First-principles data

* Ba6ZrO8 in Fm-3m: HSE06 mean atomic volume 20.7 Å³/atom
* Eu3Be3AsP2 in P-62m: r²SCAN, from the elastic constants longitudinal sound velocity vl (polycrystalline average) 5.01 km s⁻¹, S-wave velocity VS of the polycrystalline aggregate 3.17 km s⁻¹, Debye temperature θD calculated from elastic constants 390 K
* Nb2Br7Cl in Cc: r²SCAN+D4 formation energy per atom -1.09 eV atom⁻¹
* SrLu2O4 in Cmcm: HSE06 net magnetic moment μ 0.00 μB per atom
* Li2SiO3 in Cmc21: r²SCANh calculated band gap 7.03 eV
* Tl2MoF6 in I4/mmm: r²SCAN+U (remark: the magnetic order is undecided) net magnetic moment μ 0.22 μB per atom
* Li2NiTiO4 in I4/mmm: r²SCAN+U mean atomic volume 8.5 Å³/atom
* CaLa2ZrO6 in R3: r2SCAN formation energy per atom -3.58 eV atom⁻¹
* La2MgNiO6 in R-3: PBE mean atomic volume 11.7 Å³/atom
* LiBaYSe3 in P21/m: G0W0 from r²SCAN (with r²SCAN's spin-orbit coupling added) calculated min. direct gap (G0W0, incl. SOC) 2.84 eV, calculated minimum direct gap minus fundamental gap from G0W0 with spin-orbit coupling 0.00 eV
* CeNi5Si3 in Cmcm: r2SCAN calculated band gap 0.00 eV
* LaAlSi in I41md: r2SCAN mean atomic volume 23.0 Å³/atom
* KNa2VO4 in Cmcm: r2SCAN D_calc 2.63 g/cc, energy above the convex hull of competing phases 9 meV/atom, E_coh per atom 4.73 eV atom⁻¹
* cadmium bromide in P63mc: r²SCAN+rVV10 net magnetic moment μ 0.00 μB per atom
* Na2CdGeO4 in I-42m: a learned potential, harmonic, on a structure that the potential relaxed and DFT didn't frequency of the softest zone-centre optic mode with a machine-learning interatomic potential (negative when imaginary) 118 cm-1, highest Γ-point phonon frequency without LO-TO splitting (machine-learning potential) 749 cm-1, lowest cell-doubling zone-boundary phonon frequency (MLIP, imaginary modes shown as negative) 54 cm-1, largest imaginary phonon frequency from a machine-learning potential (given as negative, 0 if none) 0 cm-1, highest phonon frequency from a machine-learned interatomic potential 784 cm-1, first moment of the normalised phonon DOS from a machine-learned potential 335 cm-1
* Co3Te8 in R-3: r2SCAN formation energy per atom -0.10 eV atom⁻¹